DFT results

RPBE ΔSCF on r2SCAN+rVV10 geometries run on clean Ir(111), O atom (bonded to C) of intact adsorbed CoCp(CO)2, surface concentration Γ = 0.98 nm⁻² (remark: not checked against measurements; partly dissociated, with a bond stretched by over 18%; at best metastable, as a reacted form is lower) finished: core-level O 1s binding-energy shift (relative to O bonded to C in gaseous CoCp(CO)2, after adding the adsorbate-free surface's work function) = -2.32 eV
GGA-PBEsol run on isolated Cu atom adsorbed on the clean α-MoO₃(010) surface, unreacted with the surface (remark: the same calculation in r2SCAN+rVV10 missed its lab check) finished: binding energy against the free atom (positive if bound) = 3.00 eV